When an isolated slab with 5 metal-atom layers built from bulk P42/nmc HfO2 in the (101) orientation (planes indexed in a 3.6 × 3.6 × 5.2 Å lattice, strained by +1.5% along both in-plane axes, bare surfaces) is calculated with r2SCAN+rVV10 (remark: the same calculation in HSE06 missed its lab check; it may have no barrier to the lower form; only metastable; the k-mesh can miss a band edge), the mean bulk-based ionization potential (IP) of the top and bottom surfaces is 7.71 eV. When a freestanding (100)-oriented ZrO2 thin film 6 cation layers thick, cut from the ferroelectric orthorhombic Pca2_1 phase (c is the polar axis, O adatoms bound as peroxide, 1 per 26 Å² on each surface) is calculated with one-shot HSE06 on r2SCAN+rVV10 orbitals and geometries (remark: not checked against measurements; it may have no barrier to the lower form; only metastable; the k-mesh can miss a band edge), the ionisation potential averaged over the two faces is 8.19 eV, the electron affinity averaged over both surfaces is 2.78 eV and the calculated band gap (counting any surface states) is 5.41 eV. When a free-standing (111) film of 5 cation layers cut from monoclinic (P21/c) Hf0.5Zr0.5O2 (Hf and Zr in alternate planes, at +1.5% biaxial strain, bare) is calculated with r2SCAN+rVV10 (remark: not checked against measurements; the k-mesh can miss a band edge), the ionisation potential averaged over the two faces is 7.03 eV, the electron affinity averaged over both surfaces is 2.80 eV and the calculated band gap (counting any surface states) is 4.23 eV. We ran r2SCAN+rVV10 on a freestanding anatase-phase (I41/amd) TiO2 nanosheet with (101) faces and 4 cation layers (2×1 lateral supercell (A = 39 Å²), top and bottom surfaces each carrying 2 NH3) (remark: the same calculation in HSE06 missed its lab check; sensitive to the arrangement of H; the k-mesh can miss a band edge) and found that its mean bulk-based ionization potential (IP) of the top and bottom surfaces is 4.73 eV. When a free-standing (001) film of 6 cation layers cut from β (C2/m) Ga2O3 (indexed on a 12.2 × 3.0 × 5.8 Å cell, at -2% biaxial strain, bare) is calculated with r2SCAN+rVV10 (remark: not checked against measurements; the k-mesh can miss a band edge), the ionisation potential averaged over the two faces is 7.12 eV, the electron affinity averaged over both surfaces is 5.58 eV and the calculated band gap (counting any surface states) is 1.54 eV.